DFT results

Within PBEsol on r2SCAN+rVV10 geometries, a vacuum-separated HfO2 (110) slab containing 6 cation planes and constructed from the tetragonal structure (space group P42/nmc) (indexed to lattice parameters 3.6, 3.6 and 5.2 Å, peroxo groups on both faces, from 2 added O per 26 Å² cell on each) (remark: not checked against measurements) is found to have a surface energy per unit area (mean of both faces, relative to the crystal and free O2 at 0 K) of 1.68 J m-2, an E − E_ref (ref.: bulk monoclinic P21/c with isolated O2 at 0 K) of 589.6 meV per cation, an energy of the parent bulk crystal relative to the bulk monoclinic (P21/c) phase of 134.8 meV per cation and an absolute difference in E_vac between the top and bottom surfaces of 0.01 eV. Within PBEsol in Quantum ESPRESSO on r2SCAN+rVV10 geometries, an unsupported (001) nanosheet comprising 6 cationic layers of antipolar Pbca-ZrO2 (10.1 x 5.3 x 5.1 Å reference cell for hkl, uncovered surfaces) (remark: not checked against measurements) is found to have a surface energy per unit area (mean of both faces) of 1.70 J m-2. a substrate-free Hf0.5Zr0.5O2 film with a thickness of 8 cation layers, cut parallel to the (110) plane of the polar Pca21 crystal (c as the polar axis, Hf layers alternating with Zr layers, each surface carrying 1 adsorbed HCl per 37 Å²) was studied in one-shot HSE06 on r2SCAN+rVV10 orbitals and geometries (remark: not checked against measurements), where its surface energy per unit area (mean of both faces, relative to the crystal and free HCl at 0 K) equals 0.48 J m-2, its E − E_ref (ref.: bulk monoclinic P21/c with isolated HCl at 0 K) equals 205.1 meV per cation, its energy of the parent bulk crystal relative to the bulk monoclinic (P21/c) phase equals 66.7 meV per cation and its integral adsorption energy per HCl, starting from the uncovered film (negative for exothermic uptake) equals -2.552 eV.